1. m-hafnium oxide, O-site As (As_O), charge 0, spin 1/2, on the O site with 3 Hf at a mean 2.08 Å, about C1 symmetry, nucleus: O with 3 Hf at 2.06 to 2.14 Å, 3.14 Å from the atom with the most spin: DD-PBE0 on HSE06 geometries (remark: this charge is never the stable one) isotropic ¹⁷O hyperfine constant A_iso -10.1 MHz, ¹⁷O dipolar hyperfine coupling T (A∥ = a_iso + 2T) -3.36 MHz, ¹⁷O CQ -0.82 MHz, site spin magnetisation (Voronoi-cell integration) 0.032 electrons
2. quartz (silica) in P3₂21, As–H defect pair (As_Si–Hᵢ), charge -1, spin 1/2, about C1 symmetry, nucleus: O with 1 Si at 1.58 Å and 1 As at 1.98 Å, 1.98 Å from the atom with the most spin: r2SCAN on HSE06 geometries (remark: this charge is never the stable one; in a test radical the isotropic part was over 25% off the all-electron value) isotropic ¹⁷O hyperfine constant A_iso -64.3 MHz, ¹⁷O dipolar hyperfine coupling T (A∥ = a_iso + 2T) -8.34 MHz
3. corundum (alumina), Al monovacancy (V_Al), charge +3, spin 2, about C1 symmetry, nucleus: O with 1 O at 1.49 Å and 2 Al at 2.08 to 2.15 Å, 2.67 Å from the atom with the most spin: PBEsol on HSE06 geometries (remark: a lower, rearranged state exists; the state is in doubt; the ground state is unsure) isotropic ¹⁷O hyperfine constant A_iso -5.42 MHz, ¹⁷O dipolar hyperfine coupling T (A∥ = a_iso + 2T) 3.90 MHz, ¹⁷O CQ -18.4 MHz, site spin magnetisation (Voronoi-cell integration) 0.189 electrons